Within r2SCAN shifted to the HSE06 gap, Cu3O2F2 (P21/c) is found to have a n(589 nm) at 48° from c of 2.02, a refractive index nb at 589 nm of 2.08 and an index of refraction at 589 nm along a principal axis tilted 22° from a of 2.17.
NaAg₂InF₆ (P2₁/c) was studied in r²SCAN, where its Vzz(Na) equals -0.34 ×10²¹ V/m², its EFG asymmetry parameter η at the Na site equals 0.42, its Na quadrupolar coupling magnitude equals 0.860 MHz, its frequency of the uppermost Na NQR line equals 0.442 MHz, its Vzz(Ag) equals -3.21 ×10²¹ V/m² and its EFG asymmetry parameter η at the Ag site equals 0.72.
Within HSE, SnTaF₇ (P2₁/m) is found to have a theoretical minimum direct band gap of 5.62 eV, a theoretical energy gap including spin-orbit interaction of 5.45 eV and a theoretical direct gap Eg,dir with spin-orbit coupling included of 5.51 eV.
Within r²SCAN, CeTcSi (Pnma) is found to have a number of 3p electrons per silicon atom in filled states of 2.6 and an occupied Si 3p band center relative to the Fermi level of -3.11 eV.
Within r2SCAN+rVV10, C₂₀H₁₂Cd₃N₂O₁₂ (P-1) is found to have a valence-band hole effective mass at an angle of 3° to a of 2.2 m_e and a mh* (11° from c) of 28 m_e.
Ca₂ScWO₆ (P2₁/c) was studied in r2SCAN+U shifted to the HSE06 gap, where its theoretical blueshift of the absorption onset from the bandgap equals 0.64 eV, its photon energy at which the direct absorption coefficient reaches 10 μm⁻¹ equals 1.80 eV, its α_dir(589 nm) equals 1.8 per μm and its theoretical maximum power conversion efficiency of a 0.5 μm thick solar cell from direct absorption equals 9.8 %.
PbCdOS (P6₃mc) was studied in r²SCAN, where its r2SCAN band gap without spin-orbit coupling equals 2.20 eV.
SrCa₂Pd₆Pt₃ (R-3m) was studied in r²SCAN, where its abs. cross section per particle volume (small sphere in water, 400–700 nm) equals 18 μm²/μm³ and its abs. cross section per particle volume (small sphere in water, 700–1350 nm) equals 4.8 μm²/μm³.
Within r²SCAN, SrReN₃ (C2/c) is found to have an average Bader volume per Sr atom of 17.5 Å^3, an average Bader volume per Re atom of 13.4 Å^3 and an average Bader volume per N atom of 17.9 Å^3.
Within r2SCAN+rVV10, LiTl2U2S6 (C2/m) is found to have a plasma frequency ωp of 0.38 eV, an RMS Fermi velocity of 1.40 ×10⁵ m/s, a λ × ρ0 of 525 ×10⁻¹⁶ Ω m², a minimum plasma frequency of 0.01 eV, a largest principal value of ωp of 0.62 eV and a figure of merit ρλ along the optimal transport axis of 211 ×10⁻¹⁶ Ω m².
Within r²SCAN, IrPdSb₄ (P2₁/c) is found to have an Ir 5d PDOS at EF (states/eV/Ir atom) of 0.35, a Pd 4d PDOS at EF (states/eV/Pd atom) of 0.068, a Sb 5s PDOS at EF (states/eV/Sb atom) of 0.028 and a Sb 5p PDOS at EF (states/eV/Sb atom) of 0.55.
Within r²SCAN, Ni₄AgZn₅ (P4/mmm) is found to have a shear modulus of elasticity of 54.1 GPa, a tensile modulus of 145 GPa, a Poisson coefficient of 0.34, a crystal density of 8.99 g/cc, a modulus of hydrostatic compression of 149 GPa and a universal elastic anisotropy (AU) of 2.3.
NaY₂BiO₆ (R3) was studied in r2SCAN shifted to the HSE06 gap, where its index of refraction at 589 nm for light polarized perpendicular to the c-axis equals 2.04 and its index of refraction along c at a wavelength of 589 nm equals 2.00.
Within r²SCAN, the Mössbauer hyperfine parameters of 193Ir in YNiIrGe₂ (I-4m2) is found to have an Ir isomer shift δ (vs. Ir metal) of -0.19 mm/s.
RbNaCoO₃ (C2/c) was studied in r2SCAN+U, where its net magnetic moment μ equals 0.00 μB/atom.
Within r²SCAN, Ba3Zn3Si2 (Cmcm) is found to have a lightness (L*) of 72, a CIELAB a* (+ red, − green) of 3, a CIELAB b* of 5 and a CIELAB chroma C* of 6.
Within r²SCAN, CsOsRhP₂ (I-4m2) is found to have an Os 5d PDOS at EF (states/eV/Os atom) of 0.39, a Rh 4d PDOS at EF (states/eV/Rh atom) of 0.28 and a P 3p PDOS at EF (states/eV/P atom) of 0.21.
Within r²SCAN, TaV6Mo2 (C2/m) is found to have a Fermi-level density of states of 1.18 per eV per atom.
Within r²SCAN, hexagonal dysprosium trihydride is found to have a Fermi-level density of states of 0.005 per eV per atom.
CsPmTiSe₄ (P2₁/m) was studied in HSE (remark: 4f levels left out), where its theoretical minimum direct band gap equals 2.57 eV.
ScTa5C5 (C2/m) was studied in r²SCAN, where its shear modulus of elasticity equals 178 GPa, its tensile modulus equals 440 GPa, its Poisson coefficient equals 0.24, its crystal density equals 12.6 g/cc, its modulus of hydrostatic compression equals 278 GPa and its universal elastic anisotropy (AU) equals 0.14.
Within r²SCAN, Pu₃GeC (P6₃/mmc) is found to have a ⟨q_Bader⟩(Pu) of 1.09 e, a ⟨q_Bader⟩(Ge) of -1.57 e and a ⟨q_Bader⟩(C) of -1.70 e.
Y₈SnGe₃Te₄ (R-3m) was studied in r2SCAN+rVV10, where its resistivity–mean free path product along the worst axis equals 124 ×10⁻¹⁶ Ω m².
HfTaMnFe (P4mm) was studied in r²SCAN, where its Vzz(Fe) equals -0.64 ×10²¹ V/m² and its EFG asymmetry parameter η at the Fe site equals 0.00.